- Mn4PtNi [Cmmm]: LDA calculated bandgap energy 0.0 eV
- Ru$_2$WTi [Cmcm, orthorhombic]: r²SCAN calculated bandgap energy 0.0 eV
- cubic CdO$_2$, (110) biaxial strain, ε$_∥$ = -3.6%, ε$_⊥$ = 0: r²SCANh+SOC calculated bandgap energy 3.0 eV
- MoTi$_2$NbB$_4$ [Amm2, orthorhombic], keeping the NbW$_2$MoB$_4$ lattice: HSE06 calculated bandgap energy 0.0 eV
- LaO$_2$ [C2/m, monoclinic]: r²SCAN calculated bandgap energy 4.0 eV
- HgRuMo [I4mm, tetragonal], keeping the MoRuAu lattice: GGA-PBEsol calculated bandgap energy 0.0 eV
- As$_2$O$_3$ [P31c, trigonal], at 7.5 GPa: HSE06 calculated bandgap energy 3.6 eV [expt.: As2O3 (monoclinic, P21/c) at ambient pressure: band gap = 4.0 eV]
- Ga$_2$SeS [R3m, rhombohedral]: HSE06+D3(BJ) calculated bandgap energy 2.1 eV